{"compound": "hydroxylated monoclinic HfO2(-111) surface (2.3 terminal OH/nm², 2.3 bridging OH/nm²)", "system": "Cl atom (bonded to Si, and to Hf of the surface; Cl-Si 2.14 Å, Cl-surface Hf 2.99 Å) of intact adsorbed SiCl4, surface coverage 0.76 nm⁻²", "method": "PBEsol ΔSCF on r²SCAN+rVV10 geometries", "remark": "not checked against measurements; at best metastable, as a reacted form is lower", "core-level Cl 2p3/2 binding-energy shift (relative to Cl bonded to Si in gaseous SiCl4) [eV]": -1.82}
{"compound": "hydroxylated α-Al2O3(0001), with 15.3 bridging OH per nm²", "system": "Cl atom (bonded to Mo; accepting an H bond from O) of intact adsorbed MoOCl4, coverage 0.73 per nm²", "method": "r²SCAN ΔSCF on r²SCAN+rVV10 geometries", "remark": "not checked against measurements; a bond of the surface opens; less sure, as electrons probably drifted into a level that the hole pulls down", "core-level Cl 2p3/2 binding-energy shift (relative to Cl bonded to Mo in gaseous MoOCl4) [eV]": -3.50, "final-state (screening) part of the Cl 2p3/2 shift (relative to Cl bonded to Mo in gaseous MoOCl4) [eV]": -0.77}
{"compound": "pristine RuAl (110) facet", "system": "Cl atom (bonded to Al and 2 Ru of the surface) of reacted SiH3Cl (split into SiH (on Ru), 2 × H (on Ru) and Cl (on Al and Ru)), surface coverage 1.00 nm⁻²", "method": "RPBE ΔSCF on r²SCAN+rVV10 geometries", "remark": "not checked against measurements; other products may be lower", "core-level Cl 2p3/2 binding-energy shift (relative to Cl bonded to Si in gaseous SiH3Cl, after adding the adsorbate-free surface's work function) [eV]": -2.72}
{"compound": "clean c-TaN(100) with a distorted structure", "system": "Cl atom (bonded to Ta of the surface) of reacted ClF3 (split into Cl (on Ta) and 3 × F (on Ta)), surface coverage 0.65 nm⁻²", "method": "RPBE ΔSCF on r²SCAN+rVV10 geometries", "remark": "not checked against measurements; the thin slab distorts; the surface is metastable, as it has a lower form; the slab is probably too thin, so it may be 0.4 eV off; other products may be lower", "core-level Cl 2p3/2 binding-energy shift (relative to Cl bonded to 3 F in gaseous ClF3, after adding the adsorbate-free surface's work function) [eV]": -10.98}
{"compound": "bare TiN(100)", "system": "Cl atom (bonded to Si, and to Ti of the surface; one of 3 alike) of intact adsorbed SiHCl3, coverage 0.86 per nm²", "method": "r²SCAN ΔSCF on r²SCAN+rVV10 geometries", "remark": "not checked against measurements; at best metastable, as a reacted form is lower", "core-level Cl 2p3/2 binding-energy shift (relative to Cl bonded to Si in gaseous SiHCl3, after adding the adsorbate-free surface's work function) [eV]": -3.99, "initial-state part of the Cl 2p3/2 shift (relative to Cl bonded to Si in gaseous SiHCl3, after adding the adsorbate-free surface's work function) [eV]": -1.21, "final-state (screening) part of the Cl 2p3/2 shift (relative to Cl bonded to Si in gaseous SiHCl3, after adding the adsorbate-free surface's work function) [eV]": -2.78}
{"compound": "Si-terminated bare CoSi2(111) surface (outermost trilayer Si-Co-Si)", "system": "Cl atom (bonded to Si and Co of the surface) of reacted BCl3 (split into BCl2 (on Co and Si) and Cl (on Co and Si)), surface coverage 0.91 nm⁻²", "method": "PBEsol ΔSCF on r²SCAN+rVV10 geometries", "remark": "not checked against measurements; other products may be lower", "core-level Cl 2p3/2 binding-energy shift (relative to Cl bonded to B in gaseous BCl3, after adding the adsorbate-free surface's work function) [eV]": -2.81}
{"compound": "α-cristobalite SiO2(101) with 4.9 single silanols per nm²", "system": "Cl atom (in Cl3H2MoO2; bonded to Mo; one of 3 alike) of the adsorbed product of the step O-MoOCl3* + H2O → O-MoCl3(OH)2* (earlier: MoOCl4 binds at O-H and loses Cl as HCl), coverage 0.61 per nm²", "method": "HSE06 ΔSCF on r²SCAN+rVV10 geometries", "remark": "not checked against measurements; the product may have lower forms", "core-level Cl 2p3/2 binding-energy shift (relative to Cl bonded to Mo in gaseous MoOCl4) [eV]": -1.00}
{"compound": "bare GaAs(110)", "system": "Cl atom (bonded to Ga of the surface) of reacted HCl (split into Cl (on Ga) and H (on As)), coverage 0.74 per nm²", "method": "r²SCAN ΔSCF on r²SCAN+rVV10 geometries", "remark": "not checked against measurements; other products may be lower", "core-level Cl 2p3/2 binding-energy shift (relative to Cl bonded to H in gaseous HCl) [eV]": -4.75, "initial-state part of the Cl 2p3/2 shift (relative to Cl bonded to H in gaseous HCl) [eV]": -1.46, "final-state (screening) part of the Cl 2p3/2 shift (relative to Cl bonded to H in gaseous HCl) [eV]": -3.29}